At the r2SCAN+rVV10 level, the (101) facet of tetragonal Li2 Se4 Si1 Zn1 in I-42m (against: water) (remark: about 1.9 eV less on a face of like energy) shows an ionisation potential from a semi-local functional of 6.00 eV and an electron affinity (semilocal DFT) of 3.73 eV.
Experiment gives PbMoO4 (I41/a) a bulk modulus of 64 GPa (scheelite type, high-pressure unit-cell compression). At the r2SCAN+U level, scheelite-type lead(II) molybdate shows an incompressibility of 76 GPa.
According to r2SCAN+rVV10, triclinic Al4 F30 In4 Mg1 Ni1 in P-1 (no spin) has a formation enthalpy of -3.2 eV atom⁻¹.
At the HSE level, Y11W12SiO48 in P1 (remark: the magnetic order is undecided) shows a maximum local moment m$_{max}$ of 0.76 Bohr magnetons, a volume magnetization μ$_{0M}$ of 0.06 T and an energy by which FM order is favored over the best competing order of -1 meV per magnetic atom.
According to r²SCAN, trigonal O12 Sb2 W3 in P-3m1 has a D$_{calc}$ of 5.41 g cm⁻³ and an E$_{coh}$ per atom of 5.72 eV atom⁻¹.
According to r²SCAN, Na3TlY4Se2S6 in R-3m has a total magnetic moment per atom of 0.0 μB/atom.
At the r2SCAN+rVV10 level, trigonal K$_{2}$Ba$_{5}$S$_{2}$ (potassium barium sulfide) in P-3m1 shows a total magnetic moment per atom of 0.1 μB/atom.
According to r²SCAN, the (42-1) surface of La3Nb8O24 in C2/m has an E$_{surf}$ of 1.1 J/m2.
According to the study of a defect in HSE06 (with r2SCAN's lattice and size correction), an O monovacancy (V$_{O}$) in monoclinic Na2 Nb1 O6 Sb1 in P2$_{1}$/c has an E$_{C}$ − E$_{D}$ (HSE06) of 1.96 eV and a HSE06 energy separation between the deepest anion vacancy level and the nearer band edge of 1.96 eV.
According to r2SCAN+U+rVV10, monoclinic Rb$_{2}$Cu$_{3}$O$_{4}$ (rubidium copper oxide) in C2/m has an incompressibility of 56 GPa.
At the r²SCAN level, orthorhombic Fe$_{3}$B$_{4}$ (iron boride) in Immm (remark: another defect is cheaper) shows a lowest antisite pair formation energy of 4.22 eV.
At the r²SCAN level, the (111) facet of tetragonal Al5 Be1 Li4 Mg4 Na1 Te20 Zn5 in I-4 shows an E$_{surf}$ of 0.4 J/m2.